Q: What does r²SCAN give for YZr4Ru5(110) [P4/mmm] (6.9 Å thick)?
A: The electronic density of states near the Fermi level (within about 0.2 eV) is 0.949 states/eV per atom.

Q: What does GGA-PBEsol give for the (100) surface of Ti3Ga [Pmmn] (9.2 Å film)?
A: The electronic density of states near the Fermi level (within about 0.2 eV) is 1.235 states/eV per atom.

Q: What does SG4 give for the (101) surface of Sc5PdGa4 [P4/mmm] (13.0 Å film)?
A: The electronic density of states near the Fermi level (within about 0.2 eV) is 0.670 states/eV per atom.

Q: What does r²SCAN give for Gd2CuO4 [I4/mmm]?
A: The electronic density of states near the Fermi level (within about 0.2 eV) is 0.098 states/eV per atom, the spin polarization around the Fermi energy is -4.96 % and the maximum site-projected spin moment is 6.839 Bohr magnetons.

Q: What does DFT-LDA give for Pd2AgSn(110) [Fm-3m] (9.0 Å thick)?
A: The electronic density of states near the Fermi level (within about 0.2 eV) is 0.457 states/eV per atom.

Task: estimate the r²SCAN+SOC result for Cu7GaSi2(100) [I4/mmm] (5.9 Å thick).
Answer: electronic density of states near the Fermi level (within about 0.2 eV) 0.286 states/eV per atom

Task: estimate the GGA-PBEsol result for Ti2ZnN(001) [Cmcm] (6.2 Å thick).
Answer: electronic density of states near the Fermi level (within about 0.2 eV) 0.741 states/eV per atom

Q: What does vdW-DF3-opt2 give for Pd2CuIn4 [R-3m]?
A: The electronic density of states near the Fermi level (within about 0.2 eV) is 0.420 states/eV per atom.

Q: What does r²SCAN give for MgLaNi2P2 [P-3m1]?
A: The electronic density of states near the Fermi level (within about 0.2 eV) is 0.471 states/eV per atom.

Q: What does MS-B86bl give for RhAl6Ge2(10-10) [P-62m] (17.5 Å thick)?
A: The electronic density of states near the Fermi level (within about 0.2 eV) is 0.259 states/eV per atom.

Task: estimate the r²SCAN result for Au2GeSb [R-3m].
Answer: electronic density of states near the Fermi level (within about 0.2 eV) 0.404 states/eV per atom and average band velocity magnitude at EF 10.70 10⁵ m/s

Task: estimate the HISS result for TiRh4Al5 [P4/mmm].
Answer: electronic density of states near the Fermi level (within about 0.2 eV) 0.225 states/eV per atom